Fe6CoNi5 [P2/m, #10], at 9 GPa / r²SCAN / net magnetic moment 1.8 μB/atom
D019 Fe3Ga, +2% [0001] uniaxial strain, lateral dimensions fixed / r²SCAN / net magnetic moment 1.8 μB/atom
SrCaCo8Sn4 [I422] / GGA-PBEsol / density of states within about 0.4 eV of the Fermi level 1.188 states/eV per atom / spin polarisation near the Fermi level -47.28 % / largest spin moment on one atom 1.176 μB
Ca2Ag5Al2 [P4/mmm, #123] / PET-OMAD-S (machine-learned potential) / volume 20 Å³/atom
MgZrPd2 [I-4m2] / MACE-MPA-0 (machine-learned potential) / formation energy -0.7 eV/atom
NaHSe [P21/m, #11] / TASK / mean electron effective mass 0.72 m_e
Nb2Ni [P4/nmm] / optB86b-vdW / density of states within about 0.2 eV of the Fermi level 0.991 states/eV per atom
Y2PtZn [P4/mmm, #123] / GGA-PBEsol / lowest optical phonon at the zone centre (negative if imaginary) 85.79 cm⁻¹
C14H20CuF12N2O2 [P2/c, #13] / rVV10 / net magnetic moment 0.0 μB/atom
La2Fe2O3S2 [I4/mmm, #139], ↑↓↑↓ spin stacking of (101) planes / AM05 (remark: doubtful: it includes the strain energy of another functional's geometry) / energy relative to the ferromagnetic start 45.44 meV per Fe atom
C10HgMn2O10 [P-1], at 3 GPa / rev-vdW-DF2 / hole mass (harmonic mean over directions) 2.936 m_e
Zr5S4 [I4/m] / SevenNet-l3i5 (machine-learned potential) / volume 21 Å³/atom
InGaZnO4 [R3m, #160], strained +1.5% in shear between [11-20] and [1-100] / mBJ / mean electron effective mass 0.33 m_e; vs measured: unstrained InGaZnO4 (amorphous): electron mass = 0.34 m_e
CdAlSbTe [R3m, #160] / r²SCAN / volume 32 Å³/atom
Co4Pd5In [P4/mmm, #123] / GGA-PBEsol / density of states within about 0.2 eV of the Fermi level 1.336 states/eV per atom / spin polarisation near the Fermi level -77.26 % / largest spin moment on one atom 1.951 μB
Ti7Te [Fm-3m, #225], at 3 GPa / GFN1-xTB (tight binding) / volume 18 Å³/atom